First-principles data

formula  space group  system  theory  result  lab value
Li2SnSe2Cl2  P-3m1  -  Meep, on r²SCAN with the gap of HSE06  wire-grid PER at 193 nm 25.7 dB; transmission of the wire grid at 193 nm 28 %  -
HgSb2S4  C2/m  carriers: electrons  hybrid DFT (HSE06)  smallest HSE06 direct gap between the first and second conduction bands near the band edge 0.42 eV; minimum vertical separation between the two lowest conduction bands near the CBM (HSE06, up to 5 eV) 0.42 eV; HSE06 mean in-plane electron mass m*∥ 0.44 m0  -
OsSi  F-43m  -  HSE06+D3  formation enthalpy 0.75 eV/atom  OsSi (P213): formation enthalpy -65.2 kJ/mol (298 K)
ordered Ga1.25Al0.75O3  Cm  -  hybrid DFT (HSE06)  atomic volume 10.0 A^3/atom  -